crystal	system	theory	remark	result
hydroxylated (101) face of α-cristobalite SiO2 with 4.9 OH nm⁻² present as single silanols	band of the skeletal bend at CH bonded to two C and Zr (the lower in wavenumber of 2 such; 2 modes per cell) at the reacting site after the step O-SiMe3* + ZrCp(NMe2)3 → O-Zr(C5H5)(NMe2)2* + SiMe3(NMe2) (earlier: SiMe3(NMe2) binds at O-H and loses NMe2 as HNMe2), computational cell 1.6 nm² in area	rev-vdW-DF2	not checked against measurements; the product may have lower forms	IR band intensity per simulation cell (electric field along the surface normal) 0.3 km/mol
near-interface Ge dangling bond with three Ge back-bonds at GeO2/Ge(001)	1.5 Å into the Ge from interface 2, total charge 0, reaction: Ge-H + H2O → Ge-OH + H2	HSE06 + transition-state theory with a kT/h prefactor	one path at one site in one model; not checked against measurements	log10(k_f/s⁻¹) with zero-point energy correction at 125 °C -9.3; log10(k_f/s⁻¹) with zero-point energy correction at 400 °C 0.0
amorphous InGaZnO_x (In/Ga/Zn molar ratio 2/3/1)	O atom (bonded to 1 Ga and 3 Zn; 3.09 Å from the defect) at an O vacancy (charge 0; the missing O was bonded to 1 In and 2 Ga; nearest metals In at 1.3 Å, Ga at 1.8 Å, Ga at 2.4 Å, In at 3.3 Å and Zn at 3.5 Å)	DFT-r2SCAN	such values missed their lab check; a learned potential made the glass	¹⁷O quadrupole coupling C_Q (eQV_zz/h) 3.24 MHz; quadrupolar asymmetry 0.42
reaction Cu(dmap)2* → Cu(CH3N(CH3)CH2C(CH3)O)(dmap)* + H* on Al-terminated θ-CuAl2(001) precovered with 16.4 H per nm²	1.83 nm² cell, dmap: 1-dimethylamino-2-propoxide	r2SCAN+rVV10//rev-vdW-DF2	the same calculation in rev-vdW-DF2 missed its lab check on clean surfaces' barriers; the saddle has no imaginary mode on a rigid slab; the surface itself rearranges; the layer rearranges into a higher form than its reference, and a lower one may exist; may include a further rebuilding of the surface	transition-state energy relative to the gas-phase reactant -2.31 eV